Simulation summary

[MS2] CSi3O8 in C2, No. 5: electron band mass = 0.51 m₀
[DFT (PBE)] InGaAl2O6 in Cm, No. 8, uniaxial strain ∥ [100]: -1%: cell volume per atom = 10.9 Å3/atom
[PET-OMat-S (machine-learned potential)] GaBAsSb in R3m, No. 160: C44 = 41.99 GPa, Poisson's ratio ν_H in the Hill approximation = 0.233, estimated Vickers hardness (empirical correlation) = 7.261 GPa, longitudinal wave speed c_L in a polycrystal = 5.025 km s⁻¹, polycrystalline transverse sound velocity = 2.965 km s⁻¹, Debye temperature from elastic constants = 354.3 K
[r2SCAN meta-GGA] Ag2ZnSiH8 in P3m1, No. 156: density = 3.097 g cm⁻³, mean NN distance = 1.601 Å, lattice parameter a = 4.699 Å, cell length c = 8.894 Å, average Si-site bond length (4 nearest neighbors) = 1.496 Å
[DFT-LDA] Zr3C in P6322, on the lattice of Zr3O: theoretical band-gap energy = 0.00 eV
[DFT (PBEsol)] AlCu in Pm-3m, started as P4/mmm: density of states within about 0.2 eV of the Fermi energy = 0.322 states/eV per atom, average v_F = 8.945 10⁵ m/s, relative energy E_rel vs. the CsCl-type polymorph = 0.030 meV atom⁻¹
[DFT-LDA] Mo3VS7Se in P3m1, -1.5% biaxial strain in the (0001) plane, other dimensions held: magnetic moment per atom = 0.00 μB per atom
[RPBE] antiperovskite Co3InN, uniaxial strain ∥ [111]: +2%: cell volume per atom = 11.8 Å3/atom
[GLLB-SC] Sr2SnS4 in Ama2, +2% uniaxial strain along [100]: hole effective mass (harmonic mean over directions) = 1.461 m₀
[PET-OMat-S (machine-learned potential)] BaSrTi2O6 in P4/mmm, No. 123, uniaxial strain ∥ [001]: +1.5%: strain-induced change in total energy = 2.007 meV atom⁻¹, tension-positive uniaxial stress = 3.328 GPa
[DFT (PBE)] α-Ti: C13 = 75.25 GPa, C33 = 189.5 GPa, C44 = 43.47 GPa [measured: C13 = 69 GPa (α, hexagonal close-packed, single crystal, 298 K, adiabatic), C33 = 181 GPa (α (hcp), single crystal, 298 K), C44 = 46.7 GPa (hcp, single crystal, 298 K)]
[rigid-ion Morse (force field)] zinc-blende ZnO: energy difference ΔE with respect to the wurtzite phase = 20.66 meV atom⁻¹